First-principles data

formula; space group; functional; result
orthorhombic CePt3Al5; Pnma; r2SCAN; sizes of spin moments (with spin-orbit coupling, Ce) 0.89 μB
Co5Ni4; I4/mmm; r2SCAN; "mean Bader charge (Co) 0.11 e; mean Bader charge (Ni) -0.13 e"
orthorhombic MnInZrS3; Cmcm; r2SCAN; states at the Fermi level 0.27 per eV per atom
cubic Y12Ni6Pd; Im-3; r2SCAN; "field gradient Vzz (Y) -3.43 ×10²¹ V/m²; field gradient's asymmetry (Y) 0.29; field gradient Vzz (Ni) 5.75 ×10²¹ V/m²; field gradient's asymmetry (Ni) 0.95; quadrupole coupling size (Ni) 22.5 MHz; highest NQR line (Ni) 12.9 MHz"